1. KTcH₂F₈ (space group P1̄, triclinic): r2SCAN+rVV10 μ_0M 0.15 T